{"compound": "ordered LaBr2.5Cl0.5", "space_group": "Pm", "method": "r2SCAN+rVV10", "electron effective mass me* at 5° from the (001) normal [m_e]": 28, "electron effective mass at 5° from the a axis [m_e]": 32}
{"compound": "CaCrSi4O10", "space_group": "P4/ncc", "method": "r2SCAN+U", "average partial charge on calcium by Bader partitioning [e]": 1.66, "average partial charge on chromium by Bader partitioning [e]": 1.48, "average partial charge on silicon by Bader partitioning [e]": 3.35, "average partial charge on oxygen by Bader partitioning [e]": -1.65}
{"compound": "CaAg2TeS4", "space_group": "Imma", "method": "r2SCAN", "dNN(Te–S) [angstrom]": 2.66, "dNN(Ag–S) [angstrom]": 2.71, "dNN(Ca–S) [angstrom]": 2.78}
{"compound": "PrTbH2I4", "space_group": "P-6m2", "method": "r2SCAN+rVV10", "in-plane (ab) electron effective mass [m_e]": 1.4, "me* along c [m_e]": 0.74}
{"compound": "SrLaIn", "space_group": "Pnma", "method": "r2SCAN", "4d-projected local density of states at the Fermi level per eV per strontium atom": 0.061, "5d-projected local density of states at the Fermi level per eV per lanthanum atom": 0.13, "4f-projected local density of states at the Fermi level per eV per lanthanum atom": 0.013, "5s-projected local density of states at the Fermi level per eV per indium atom": 0.002, "5p-projected local density of states at the Fermi level per eV per indium atom": 0.063}
{"compound": "BaCu2Al9", "space_group": "I4_1/amd", "method": "r2SCAN", "5d-projected local density of states at the Fermi level per eV per barium atom": 0.44, "3d-projected local density of states at the Fermi level per eV per copper atom": 0.095, "3p-projected local density of states at the Fermi level per eV per aluminum atom": 0.24}
{"compound": "SrIn2SnO6", "space_group": "R3", "method": "r2SCAN", "average partial charge on strontium by Bader partitioning [e]": 1.62, "average partial charge on indium by Bader partitioning [e]": 1.94, "average partial charge on tin by Bader partitioning [e]": 2.51, "average partial charge on oxygen by Bader partitioning [e]": -1.33}
{"compound": "Li2BeSiTe4", "space_group": "I-4", "method": "r2SCAN+rVV10", "slope of Eg versus pressure [meV/GPa]": -53.6, "theoretical V(dE_g/dV) [eV]": 1.85, "theoretical aV (lowest direct gap) [eV]": 2.94, "bulk modulus under hydrostatic loading [GPa]": 34.6}
{"compound": "C13H13ClN2O", "space_group": "P-1", "method": "r2SCAN+rVV10", "occupation n_2p per N atom": 3.8, "normalized first moment of the occupied N 2p projected density of states about the VBM [eV]": -6.29, "occupation n_3p per Cl atom": 5.7, "normalized first moment of the occupied Cl 3p projected density of states about the VBM [eV]": -1.50}
{"compound": "NaBiPd2F8", "space_group": "I422", "method": "r2SCAN shifted to the HSE06 gap", "no(589 nm)": 1.74, "refractive index along the c axis at 589 nm": 1.83}
{"compound": "Ca3Ag(CO3)4", "space_group": "C2", "method": "r2SCAN", "occupation n_4d per Ag atom": 9.7, "centroid of the occupied Ag 4d PDOS (EF = 0) [eV]": -1.98, "occupation n_2p per C atom": 1.4, "centroid of the occupied C 2p PDOS (EF = 0) [eV]": -6.21, "occupation n_2p per O atom": 4.8, "centroid of the occupied O 2p PDOS (EF = 0) [eV]": -3.41}
{"compound": "HgSn2As2", "space_group": "R-3m", "method": "r2SCAN+rVV10", "ε2 at 3 eV excluding the intraband (Drude) term": 17, "ε2 at 5 eV excluding the intraband (Drude) term": 6.2}
{"compound": "Li4Sr3As2P2", "space_group": "Immm", "method": "r2SCAN", "convex hull distance ΔE_hull [meV/atom]": 0.0, "E_coh per atom [eV/atom]": 3.32, "calculated density [g/cm^3]": 3.66}
{"compound": "AuGaCr4S8", "space_group": "F-43m", "method": "r2SCAN", "absolute value of the nuclear quadrupole coupling constant of chromium [MHz]": 2.10, "highest ν_NQR(Cr) [MHz]": 1.07}
{"compound": "Li2Ca4Si4O13", "space_group": "P-1", "method": "r2SCAN shifted to the HSE06 gap", "n(0)": 1.63, "ion-clamped dielectric constant": 2.67, "refractive index at 589 nm": 1.65, "Δn (long-wavelength limit)": 0.016, "refractive-index anisotropy at 589 nm": 0.017, "Abbe value": 67}
{"compound": "Rb2LiPuCl6", "space_group": "Fm-3m", "method": "r2SCAN+rVV10", "V/N [Å3/atom]": 28.1}